{"compound": "Sr2CrSbO6", "space_group": "C2/m", "method": "r2SCAN+U and HSE06", "electronic dielectric constant": 4.03, "ε_0 − ε_∞": 11.7, "refractive index": 2.01, "Δn": 0.012, "normal-incidence reflectance below the band gap": 0.112, "electronic polarizability [Å³ per formula unit]": 14.7}
{"compound": "potassium tellurite (K2TeO3)", "space_group": "No. 147", "method": "HSE", "electronic dielectric constant": 2.63, "refractive index": 1.62, "Δn": 0.057, "normal-incidence reflectance below the band gap": 0.056, "electronic polarizability [Å³ per formula unit]": 10.1}
{"compound": "MgSn(AsO4)2", "space_group": "No. 12", "method": "HSE", "electronic dielectric constant": 3.12, "refractive index": 1.77, "Δn": 0.046, "normal-incidence reflectance below the band gap": 0.077, "electronic polarizability [Å³ per formula unit]": 14.5}
{"compound": "Cs2Au2Se3", "space_group": "No. 15", "method": "r2SCAN and r2SCAN+rVV10", "electronic dielectric constant": 5.34, "ε_0 − ε_∞": 2.45, "refractive index": 2.31, "Δn": 0.364, "normal-incidence reflectance below the band gap": 0.157, "electronic polarizability [Å³ per formula unit]": 32.6}
{"compound": "LiCrS2", "space_group": "P-3m1", "method": "r2SCAN and PBEsol+U", "electronic dielectric constant": 8.64, "ε_0 − ε_∞": 5.66, "refractive index": 2.94, "Δn": 0.577, "normal-incidence reflectance below the band gap": 0.242, "electronic polarizability [Å³ per formula unit]": 10.8}
{"compound": "DyMoO4F", "space_group": "No. 14", "method": "HSE", "electronic dielectric constant": 3.34, "refractive index": 1.83, "Δn": 0.046, "normal-incidence reflectance below the band gap": 0.086, "electronic polarizability [Å³ per formula unit]": 10.2}
{"compound": "BaSr2MgSi2O8", "space_group": "No. 164", "method": "r²SCAN", "electronic dielectric constant": 3.14, "ε_0 − ε_∞": 12.4, "refractive index": 1.77, "Δn": 0.039, "normal-incidence reflectance below the band gap": 0.078, "electronic polarizability [Å³ per formula unit]": 18.3}
{"compound": "Rb2Ba6Sb5HO", "space_group": "No. 140", "method": "HSE", "electronic dielectric constant": 6.78, "refractive index": 2.60, "Δn": 0.268, "normal-incidence reflectance below the band gap": 0.198, "electronic polarizability [Å³ per formula unit]": 85.8}
{"compound": "Ba2ScRuO6", "space_group": "No. 225", "method": "r2SCAN and HSE06", "electronic dielectric constant": 5.43, "ε_0 − ε_∞": 24.9, "refractive index": 2.33, "Δn": 0.000, "normal-incidence reflectance below the band gap": 0.160, "electronic polarizability [Å³ per formula unit]": 19.2}
{"compound": "dittmarite-type KMgPO4·H2O", "method": "r²SCAN", "electronic dielectric constant": 2.43, "refractive index": 1.56, "Δn": 0.030, "normal-incidence reflectance below the band gap": 0.048, "electronic polarizability [Å³ per formula unit]": 8.41, "max. polar LO freq. [cm-1]": 3601}
{"compound": "Sr2LaCu2GaO7", "space_group": "No. 46", "method": "r2SCAN and HSE06", "electronic dielectric constant": 4.22, "ε_0 − ε_∞": 9.60, "refractive index": 2.05, "Δn": 0.150, "normal-incidence reflectance below the band gap": 0.119, "electronic polarizability [Å³ per formula unit]": 21.7}
{"compound": "AgPdRhF6", "space_group": "No. 102", "method": "r2SCAN and HSE06", "remark": "has imaginary modes", "electronic dielectric constant": 3.37, "refractive index": 1.84, "Δn": 0.035, "normal-incidence reflectance below the band gap": 0.087, "electronic polarizability [Å³ per formula unit]": 13.4, "max. polar LO freq. [cm-1]": 537}
{"compound": "Cs2Cu3ZrF12", "space_group": "No. 166", "method": "HSE", "electronic dielectric constant": 2.20, "refractive index": 1.48, "Δn": 0.046, "normal-incidence reflectance below the band gap": 0.038, "electronic polarizability [Å³ per formula unit]": 20.6}
{"compound": "CaAl2Ge2O8", "space_group": "No. 147", "method": "r²SCAN", "electronic dielectric constant": 2.70, "ε_0 − ε_∞": 4.20, "refractive index": 1.64, "Δn": 0.001, "normal-incidence reflectance below the band gap": 0.059, "electronic polarizability [Å³ per formula unit]": 15.4, "observed": "CaAl2Ge2O8 (phase not stated): refractive index = 1.647 (at 589 nm, greatest principal value)"}
{"compound": "HgSnS", "space_group": "No. 156", "method": "HSE", "electronic dielectric constant": 9.83, "refractive index": 3.14, "Δn": 0.073, "normal-incidence reflectance below the band gap": 0.267, "electronic polarizability [Å³ per formula unit]": 15.4}
{"compound": "CaAgScSe3", "space_group": "No. 11", "method": "r²SCAN", "electronic dielectric constant": 7.89, "ε_0 − ε_∞": 11.9, "refractive index": 2.81, "Δn": 0.185, "normal-incidence reflectance below the band gap": 0.226, "electronic polarizability [Å³ per formula unit]": 23.0}